Relaxed structures from a DFT study of Na on Zn's site at the perfect screw dislocation in ZnSe (F-43m)

They can include metastable forms and reference structures, such as a clean host or a free molecule. Learned potentials proposed many of the starting structures, and made any amorphous part.

The defect in the dipole's cell (NaSe288Zn287, net moment 1 μB), relaxed in r2SCAN:
576
Lattice="21.2817 -19.6264 2.0022 20.5827 19.6264 -2.0039 0 0 16.0278" pbc="T T T"
Se 13.783 9.366 -0.859
Zn 30.055 10.233 -0.933
Zn 27.725 7.011 -0.688
Se 27.725 9.459 -0.718
Zn 16.103 10.171 -0.687
Se 16.097 12.623 -0.716
Se 20.76 9.391 -0.574
Zn 23.071 10.23 -0.582
Zn 18.405 13.454 -0.572
Zn 25.377 13.518 -0.616
Se 18.462 6.095 -0.532
Se 25.42 6.174 -0.516
Zn 20.77 6.937 -0.484
Se 23.064 12.686 -0.549
Se 18.389 15.905 -0.445
Zn 20.687 16.75 -0.379
Se 23.149 2.872 -0.255
Zn 18.492 3.641 -0.335
Zn 25.441 3.726 -0.328
Se 20.606 19.198 -0.114
Se 20.955 -0.432 0.067
Zn 16.351 0.351 0.06
Zn 23.235 0.431 0.074
Se 14.088 -0.507 0.161
Se 27.775 -0.394 0.174
Zn 21.031 -2.88 0.324
Se 5.662 2.921 0.312
Se 25.685 -3.653 0.411
Zn 14.105 -2.928 0.543
Zn 28.015 -2.86 0.515
Zn 35.89 3.613 0.504
Zn 7.931 3.803 0.584
Se 7.965 6.231 0.709
Se 30.4 -6.915 0.767
Se 32.691 -3.596 0.808
Se 33.599 2.87 0.818
Zn 11.801 -6.17 0.92
Zn 32.716 -6.058 0.946
Se 11.8 -3.731 0.942
Se 10.294 9.409 0.93
Zn 31.245 6.942 0.952
Zn 10.311 6.952 1.044
Se 31.227 9.402 1.038
Zn 12.615 10.219 1.106
Se 9.466 -6.937 1.175
Zn 35.027 -2.851 1.329
Se 12.68 2.732 1.311
Se 14.967 6.063 1.321
Se 28.902 6.225 1.305
Se 17.273 9.355 1.333
Zn 26.559 10.264 1.307
Zn 14.924 13.437 1.271
Zn 7.102 -2.855 1.434
Zn 17.279 6.897 1.446
Se 24.245 9.432 1.417
Zn 19.584 10.191 1.421
Se 19.579 12.646 1.432
Se 26.556 12.72 1.365
Se 4.775 -3.648 1.54
Zn 14.982 3.594 1.519
Zn 28.883 3.795 1.49
Se 21.947 6.136 1.533
Zn 24.253 6.979 1.488
Zn 21.887 13.485 1.464
Se 21.865 15.94 1.605
Se 19.683 2.834 1.703
Se 26.609 2.915 1.702
Zn 21.979 3.686 1.728
Se 6.892 -0.377 1.821
Se 35.143 -0.484 1.897
Zn 2.3 0.436 1.905
Zn 37.358 0.358 1.941
Zn 19.802 0.392 2.049
Se 17.522 -0.466 2.087
Se 24.401 -0.394 2.112
Zn 12.79 0.293 2.067
Zn 26.665 0.495 2.151
Zn 8.995 0.637 2.25
Se 20.014 -16.797 2.282
Zn 22.303 -15.937 2.266
Se 22.209 -3.684 2.347
Zn 4.486 3.746 2.328
Se 22.287 -13.487 2.448
Zn 17.567 -2.913 2.365
Zn 24.513 -2.845 2.388
Se 37.147 2.794 2.424
Zn 17.637 -12.721 2.526
Zn 24.586 -12.635 2.504
Zn 19.936 -9.43 2.538
Se 19.928 -6.977 2.511
Zn 22.233 -6.135 2.492
Se 15.274 -3.757 2.539
Se 17.629 -10.266 2.617
Se 24.59 -10.184 2.557
Se 26.903 -6.893 2.594
Zn 15.283 -6.202 2.644
Se 29.24 -3.618 2.558
Se 31.732 -0.395 2.612
Se 9.142 3.011 2.612
Se 15.333 -13.542 2.664
Zn 26.9 -9.345 2.673
Zn 29.23 -6.079 2.735
Zn 12.974 -9.451 2.829
Zn 31.586 -2.805 2.849
Zn 32.475 3.726 2.835
Se 12.967 -7.001 2.895
Se 32.405 6.167 2.943
Se 33.88 -6.951 2.989
Zn 10.649 -2.851 2.974
Se 11.477 6.097 3.094
Se 13.78 9.364 3.141
Zn 30.056 10.234 3.079
Zn 8.3 -6.096 3.216
Se 10.781 -0.45 3.224
Zn 11.524 3.636 3.216
Zn 13.802 6.905 3.287
Zn 27.733 7.005 3.338
Se 27.727 9.455 3.296
Zn 16.1 10.165 3.318
Se 16.097 12.619 3.288
Se 36.207 -3.745 3.351
Se 8.306 -3.631 3.38
Se 20.759 9.392 3.431
Zn 23.069 10.231 3.423
Zn 18.407 13.446 3.435
Zn 25.377 13.518 3.39
Se 30.108 3.026 3.465
Se 18.461 6.096 3.472
Se 25.423 6.177 3.496
Zn 20.768 6.938 3.521
Se 23.064 12.687 3.457
Zn 38.501 -2.912 3.571
Zn 3.586 -2.849 3.576
Se 16.192 2.788 3.578
Se 18.393 15.897 3.567
Zn 20.69 16.744 3.63
Zn 18.489 3.642 3.67
Zn 25.447 3.732 3.699
Zn 33.763 0.338 3.814
Zn 30.005 0.639 3.777
Se 23.156 2.874 3.756
Se 38.514 -0.472 3.912
Se 3.463 -0.396 3.88
Zn 40.772 0.401 3.941
Zn 5.718 0.499 3.874
Se 20.625 19.191 3.922
Se 20.974 -0.425 4.079
Zn 16.348 0.352 4.065
Zn 23.262 0.433 4.098
Se 23.487 -16.75 4.246
Se 14.085 -0.506 4.167
Se 27.879 -0.367 4.174
Zn 18.846 -15.973 4.326
Zn 21.038 -2.873 4.332
Se 5.661 2.921 4.319
Se 18.74 -3.721 4.378
Se 25.714 -3.636 4.415
Se 18.819 -13.522 4.508
Se 25.764 -13.438 4.508
Zn 21.119 -12.678 4.465
Se 21.112 -10.226 4.537
Se 23.415 -6.929 4.506
Zn 18.759 -6.172 4.514
Zn 28.047 -2.841 4.519
Zn 35.907 3.578 4.477
Zn 16.461 -9.458 4.637
Zn 23.418 -9.382 4.554
Se 16.454 -7.008 4.637
Zn 25.727 -6.091 4.576
Zn 14.104 -2.928 4.551
Zn 7.93 3.801 4.591
Zn 14.162 -12.719 4.7
Zn 28.066 -12.597 4.694
Se 28.072 -10.154 4.697
Se 33.609 2.733 4.72
Se 7.963 6.228 4.716
Se 14.145 -10.265 4.81
Se 30.396 -6.925 4.775
Zn 30.404 -9.379 4.9
Zn 11.801 -6.169 4.929
Se 11.799 -3.729 4.95
Se 32.732 -3.699 4.891
Se 10.292 9.4 4.937
Zn 32.728 -6.139 4.981
Zn 31.226 6.961 4.989
Zn 10.309 6.945 5.051
Se 31.221 9.413 5.059
Zn 12.619 10.187 5.123
Se 9.466 -6.935 5.183
Zn 35.039 -2.92 5.342
Se 12.678 2.731 5.317
Se 14.964 6.061 5.326
Se 28.903 6.189 5.327
Se 17.272 9.349 5.337
Zn 26.556 10.264 5.316
Zn 14.928 13.424 5.282
Zn 7.102 -2.855 5.442
Se 24.241 9.434 5.424
Zn 19.582 10.187 5.428
Se 19.579 12.642 5.439
Se 26.555 12.72 5.373
Se 4.774 -3.648 5.547
Zn 14.98 3.592 5.525
Zn 28.916 3.742 5.527
Se 21.941 6.139 5.538
Zn 17.277 6.892 5.451
Zn 24.248 6.981 5.496
Zn 21.887 13.481 5.472
Se 21.866 15.935 5.615
Se 35.044 -0.502 5.748
Se 19.677 2.836 5.707
Se 26.622 2.907 5.715
Zn 21.973 3.689 5.732
Se 6.889 -0.378 5.829
Zn 2.313 0.436 5.925
Zn 37.301 0.356 5.909
Zn 19.796 0.393 6.048
Se 17.518 -0.466 6.091
Se 24.462 -0.384 6.121
Zn 12.787 0.291 6.074
Zn 26.76 0.486 6.173
Se 20.038 -16.788 6.294
Zn 22.323 -15.928 6.277
Zn 8.992 0.634 6.258
Zn 4.489 3.745 6.338
Se 22.219 -3.679 6.35
Zn 17.565 -2.913 6.37
Zn 24.525 -2.835 6.389
Se 37.13 2.78 6.423
Se 22.294 -13.48 6.458
Zn 17.628 -12.735 6.533
Zn 24.593 -12.631 6.512
Zn 19.933 -9.433 6.545
Se 19.931 -6.978 6.518
Zn 22.237 -6.133 6.497
Se 15.273 -3.758 6.545
Se 17.626 -10.277 6.624
Se 24.592 -10.181 6.565
Se 26.905 -6.893 6.602
Se 29.239 -3.62 6.571
Se 31.657 -0.397 6.602
Se 9.14 3.008 6.619
Se 15.321 -13.576 6.663
Zn 26.902 -9.343 6.681
Zn 15.282 -6.202 6.652
Zn 29.231 -6.077 6.742
Zn 12.972 -9.45 6.842
Zn 32.41 3.616 6.849
Se 12.966 -7 6.904
Zn 31.588 -2.797 6.855
Se 32.406 6.08 6.923
Se 33.891 -6.989 7.019
Zn 10.648 -2.852 6.982
Se 11.476 6.091 7.102
Zn 30.048 10.237 7.095
Zn 8.299 -6.096 7.224
Se 10.78 -0.451 7.232
Zn 11.522 3.631 7.225
Se 13.783 9.348 7.158
Zn 13.803 6.893 7.299
Zn 27.726 6.997 7.338
Se 27.722 9.449 7.302
Zn 16.104 10.153 7.326
Se 16.102 12.602 7.294
Se 36.208 -3.758 7.362
Se 8.305 -3.631 7.388
Se 20.755 9.391 7.44
Zn 23.066 10.23 7.431
Zn 18.407 13.442 7.444
Zn 25.375 13.518 7.397
Se 30.104 2.876 7.502
Se 18.457 6.095 7.48
Se 25.415 6.173 7.5
Zn 20.764 6.937 7.529
Se 23.062 12.685 7.466
Zn 3.586 -2.852 7.584
Zn 38.501 -2.921 7.581
Se 16.189 2.787 7.585
Se 18.391 15.893 7.574
Zn 20.687 16.742 7.638
Zn 18.486 3.641 7.676
Zn 25.441 3.726 7.7
Zn 33.71 0.294 7.751
Se 23.147 2.872 7.755
Se 38.448 -0.478 7.895
Se 3.467 -0.4 7.897
Zn 40.723 0.388 7.946
Zn 5.72 0.497 7.886
Se 20.598 19.188 7.922
Se 20.965 -0.43 8.072
Zn 16.346 0.351 8.07
Zn 23.251 0.428 8.072
Se 14.083 -0.508 8.174
Se 27.936 -0.368 8.217
Se 23.491 -16.751 8.26
Zn 18.838 -15.987 8.329
Zn 21.032 -2.878 8.331
Zn 30.235 0.459 8.273
Se 5.66 2.918 8.33
Se 18.735 -3.728 8.382
Se 25.702 -3.645 8.42
Se 18.81 -13.534 8.515
Se 25.763 -13.44 8.517
Zn 21.111 -12.685 8.472
Se 21.106 -10.233 8.544
Se 23.409 -6.935 8.512
Zn 18.754 -6.179 8.519
Zn 28.023 -2.828 8.519
Zn 35.895 3.567 8.483
Zn 16.451 -9.473 8.642
Zn 23.412 -9.388 8.561
Se 16.449 -7.02 8.643
Zn 25.72 -6.098 8.581
Zn 14.103 -2.929 8.558
Zn 7.929 3.798 8.6
Zn 14.148 -12.752 8.701
Zn 28.065 -12.601 8.702
Se 28.07 -10.158 8.705
Se 33.611 2.697 8.717
Se 7.961 6.224 8.724
Se 14.137 -10.293 8.813
Se 30.389 -6.934 8.783
Zn 30.402 -9.388 8.907
Zn 11.799 -6.17 8.938
Se 32.724 -3.717 8.89
Se 10.289 9.393 8.943
Zn 32.72 -6.158 8.992
Se 11.797 -3.731 8.958
Zn 31.227 6.92 8.966
Zn 10.308 6.94 9.059
Se 31.221 9.381 9.055
Zn 12.616 10.181 9.133
Se 9.462 -6.934 9.194
Se 12.678 2.73 9.326
Se 14.965 6.059 9.34
Se 28.898 6.174 9.32
Zn 26.551 10.266 9.318
Zn 14.93 13.4 9.285
Zn 7.102 -2.856 9.45
Zn 35.027 -2.945 9.354
Se 17.27 9.35 9.353
Se 24.239 9.432 9.43
Zn 19.581 10.187 9.438
Se 19.577 12.642 9.45
Se 26.553 12.721 9.379
Zn 14.98 3.591 9.535
Zn 28.913 3.725 9.49
Se 21.938 6.135 9.545
Zn 17.277 6.893 9.463
Zn 24.244 6.978 9.501
Zn 21.885 13.481 9.48
Se 4.774 -3.649 9.556
Se 21.863 15.935 9.623
Se 34.987 -0.521 9.693
Se 19.675 2.832 9.712
Se 26.608 2.898 9.711
Zn 21.971 3.684 9.735
Se 6.893 -0.379 9.839
Zn 37.254 0.336 9.919
Zn 2.291 0.43 9.93
Zn 19.794 0.389 10.047
Se 17.515 -0.471 10.095
Se 24.403 -0.4 10.108
Zn 12.789 0.291 10.082
Zn 26.683 0.464 10.122
Se 20.02 -16.8 10.301
Zn 22.308 -15.939 10.284
Zn 8.995 0.635 10.268
Zn 4.479 3.739 10.345
Se 22.198 -3.692 10.354
Zn 17.563 -2.918 10.376
Zn 24.5 -2.848 10.385
Se 37.11 2.766 10.431
Se 22.285 -13.491 10.464
Zn 17.62 -12.745 10.54
Zn 24.584 -12.64 10.519
Se 19.92 -6.988 10.524
Zn 22.225 -6.144 10.502
Se 31.538 -0.363 10.475
Se 17.618 -10.287 10.63
Se 24.584 -10.19 10.572
Zn 19.924 -9.442 10.552
Se 26.893 -6.905 10.608
Se 15.271 -3.764 10.552
Se 29.202 -3.638 10.573
Se 9.142 3.009 10.628
Se 15.313 -13.589 10.669
Zn 26.895 -9.354 10.688
Zn 15.278 -6.209 10.657
Zn 29.219 -6.094 10.75
Zn 12.967 -9.465 10.844
Zn 31.529 -2.802 10.8
Se 12.963 -7.013 10.909
Zn 32.388 3.605 10.85
Se 32.399 6.068 10.921
Se 33.886 -6.997 11.029
Zn 10.648 -2.853 10.989
Se 11.477 6.094 11.111
Zn 30.052 10.227 11.09
Zn 8.297 -6.095 11.234
Se 10.782 -0.452 11.241
Zn 11.524 3.634 11.233
Se 13.782 9.357 11.172
Zn 13.802 6.9 11.309
Zn 27.721 7.005 11.322
Se 27.721 9.454 11.3
Zn 16.102 10.164 11.34
Se 16.096 12.615 11.315
Se 36.213 -3.79 11.35
Se 8.305 -3.631 11.396
Se 20.757 9.39 11.448
Zn 23.067 10.23 11.438
Zn 25.375 13.518 11.404
Se 30.07 2.873 11.493
Se 18.459 6.093 11.489
Se 25.415 6.169 11.503
Zn 20.766 6.936 11.537
Se 23.062 12.686 11.473
Zn 18.404 13.448 11.452
Zn 3.584 -2.852 11.591
Zn 38.493 -2.919 11.586
Se 16.191 2.785 11.594
Se 18.384 15.897 11.582
Zn 20.681 16.742 11.644
Zn 33.698 0.284 11.717
Zn 18.488 3.639 11.684
Zn 25.439 3.719 11.696
Se 23.144 2.87 11.762
Se 38.416 -0.483 11.901
Se 3.462 -0.4 11.898
Zn 5.717 0.498 11.89
Se 20.599 19.189 11.915
Zn 40.691 0.38 11.95
Se 20.949 -0.436 12.079
Zn 16.349 0.349 12.077
Zn 23.23 0.427 12.073
Se 14.085 -0.509 12.181
Se 27.807 -0.395 12.173
Zn 30.081 0.436 12.174
Se 23.479 -16.757 12.268
Zn 18.819 -16 12.339
Zn 21.027 -2.884 12.34
Se 5.66 2.919 12.335
Se 18.73 -3.733 12.39
Se 25.664 -3.666 12.422
Se 18.799 -13.546 12.522
Se 25.758 -13.446 12.524
Zn 21.101 -12.696 12.479
Se 23.394 -6.949 12.519
Zn 18.749 -6.184 12.527
Zn 27.975 -2.844 12.511
Zn 35.884 3.56 12.496
Se 21.096 -10.244 12.551
Zn 16.446 -9.479 12.649
Zn 23.402 -9.4 12.568
Zn 25.704 -6.116 12.586
Zn 14.104 -2.931 12.564
Zn 7.929 3.801 12.606
Zn 14.143 -12.762 12.707
Zn 28.061 -12.606 12.708
Se 28.065 -10.164 12.712
Se 16.445 -7.026 12.65
Se 33.595 2.685 12.717
Se 7.963 6.229 12.731
Se 14.132 -10.301 12.819
Se 30.382 -6.943 12.788
Se 32.697 -3.693 12.85
Zn 30.399 -9.394 12.912
Zn 11.799 -6.174 12.941
Zn 32.704 -6.134 12.981
Se 11.798 -3.734 12.963
Zn 31.235 6.93 12.965
Se 10.292 9.405 12.952
Zn 10.309 6.949 13.066
Se 31.224 9.389 13.058
Zn 12.613 10.213 13.138
Se 9.464 -6.942 13.197
Zn 35.035 -2.931 13.309
Se 12.68 2.731 13.333
Se 14.967 6.061 13.347
Se 28.894 6.216 13.313
Zn 26.555 10.265 13.323
Zn 14.922 13.451 13.298
Zn 28.891 3.784 13.448
Se 17.274 9.351 13.359
Se 24.242 9.432 13.436
Zn 19.584 10.189 13.445
Se 26.555 12.721 13.385
Zn 7.102 -2.854 13.457
Zn 14.983 3.592 13.543
Zn 17.28 6.894 13.47
Zn 24.249 6.978 13.505
Se 19.579 12.644 13.456
Zn 21.886 13.483 13.487
Se 4.775 -3.648 13.562
Se 21.943 6.135 13.553
Se 21.864 15.937 13.627
Se 34.905 -0.572 13.664
Se 19.678 2.831 13.722
Se 26.609 2.899 13.716
Zn 21.973 3.684 13.744
Se 6.893 -0.377 13.843
Zn 37.141 0.309 13.914
Zn 2.292 0.431 13.932
Se 17.516 -0.47 14.105
Se 24.368 -0.407 14.119
Zn 12.791 0.291 14.089
Zn 19.795 0.389 14.061
Zn 26.632 0.458 14.114
Se 31.281 -0.408 14.205
Se 20.002 -16.807 14.313
Zn 22.292 -15.947 14.293
Zn 8.997 0.636 14.271
Se 22.195 -3.695 14.366
Zn 17.564 -2.917 14.385
Zn 24.499 -2.856 14.401
Zn 4.482 3.743 14.35
Se 22.278 -13.497 14.471
Zn 17.615 -12.749 14.549
Zn 24.578 -12.648 14.526
Se 19.918 -6.991 14.532
Zn 22.223 -6.147 14.512
Se 37.077 2.757 14.455
Se 17.615 -10.29 14.637
Se 24.576 -10.199 14.578
Zn 19.922 -9.445 14.56
Se 26.874 -6.921 14.616
Se 15.271 -3.762 14.559
Se 29.138 -3.683 14.565
Se 9.143 3.011 14.633
Se 15.307 -13.592 14.679
Zn 26.886 -9.368 14.696
Zn 15.279 -6.207 14.663
Zn 31.425 -2.811 14.722
Zn 12.97 -9.46 14.848
Zn 29.2 -6.131 14.758
Se 12.964 -7.009 14.915
Zn 32.48 3.623 14.866
Se 32.408 6.094 14.925
Se 33.881 -6.959 15.027
Zn 10.649 -2.853 14.994
Se 11.478 6.098 15.116
Zn 8.299 -6.097 15.236
Se 10.783 -0.451 15.246
Zn 11.525 3.637 15.238
Zn 13.803 6.907 15.311
Se 36.189 -3.733 15.375
Se 8.306 -3.632 15.401
Se 30.078 3.04 15.473
Zn 3.585 -2.851 15.597
Zn 38.486 -2.905 15.593
Zn 29.801 0.675 15.626
Se 16.194 2.787 15.601
Se 38.422 -0.462 15.876
Se 3.465 -0.398 15.9
Zn 40.701 0.389 15.939
Zn 5.72 0.5 15.895
Na 33.33 0.211 15.957
Se 23.483 -16.755 16.27
Zn 18.787 -16.011 16.349
Se 18.734 -3.728 16.399
Se 18.797 -13.55 16.529
Se 25.762 -13.44 16.53
Zn 21.099 -12.697 16.485
Se 23.4 -6.943 16.528
Zn 18.753 -6.179 16.534
Se 21.099 -10.242 16.558
Zn 23.405 -9.396 16.576
Zn 25.71 -6.106 16.599
Zn 14.152 -12.743 16.718
Zn 28.065 -12.597 16.716
Se 28.075 -10.153 16.719
Zn 16.453 -9.469 16.656
Se 16.448 -7.017 16.657
Se 14.138 -10.284 16.826
Zn 30.409 -9.372 16.922
